Computed values

Tl2DyCl5 (Pnma, orthorhombic), window: 120 400 by r²SCAN+rVV10 (remark: with a line 79% as strong at 130 cm⁻¹) → phonon frequency ω of the strongest Raman-active mode with 120 < ω < 400 cm⁻¹ 243 cm-1
LuMoO4 (P-1, triclinic), window: 120 400 by r²SCAN (remark: with a line 91% as strong at 272 cm⁻¹) → phonon frequency ω of the strongest Raman-active mode with 120 < ω < 400 cm⁻¹ 229 cm-1
Ca2Hf7O16 (R-3, rhombohedral) by r²SCAN (remark: with a line 94% as strong at 298 cm⁻¹) → phonon frequency ω of the strongest Raman-active mode with 120 < ω < 400 cm⁻¹ 283 cm-1
Ba3Hf2O7 (I4/mmm, tetragonal) by r²SCAN (remark: with a line 76% as strong at 131 cm⁻¹) → phonon frequency ω of the strongest Raman-active mode with 120 < ω < 400 cm⁻¹ 202 cm-1
LuSb3O6 (R-3, rhombohedral) by r²SCAN (remark: with a line 97% as strong at 264 cm⁻¹) → phonon frequency ω of the strongest Raman-active mode with 120 < ω < 400 cm⁻¹ 342 cm-1
LuBi3O6 (R-3, rhombohedral) by r²SCAN (remark: with a line 93% as strong at 317 cm⁻¹) → phonon frequency ω of the strongest Raman-active mode with 120 < ω < 400 cm⁻¹ 167 cm-1
Ta2O2(Se2O5)(SeO3)2 (Pc, monoclinic), window: 120 400 by r²SCAN+rVV10 → phonon frequency ω of the strongest Raman-active mode with 120 < ω < 400 cm⁻¹ 231 cm-1, Raman efficiency of the most intense line between 120 and 400 cm⁻¹ 235.0 10⁻⁹ per cm and steradian, total Raman dS/dΩ (non-LO modes, 120–400 cm⁻¹) 1118.8 10⁻⁹ per cm and steradian, integrated intensity of the strongest Raman peak between 120 and 400 cm⁻¹ relative to the whole spectrum 9 %, highest zone-centre vibrational wavenumber excluding the longitudinal-optical (LO) shift 992 cm-1
Sb4O5Cl2 (P2_1/c, monoclinic) by r²SCAN+rVV10 (remark: with a line 67% as strong at 144 cm⁻¹) → phonon frequency ω of the strongest Raman-active mode with 120 < ω < 400 cm⁻¹ 270 cm-1
SmMoO4F (P2_1/c, monoclinic) by r²SCAN (remark: with a line 99% as strong at 324 cm⁻¹) → phonon frequency ω of the strongest Raman-active mode with 120 < ω < 400 cm⁻¹ 353 cm-1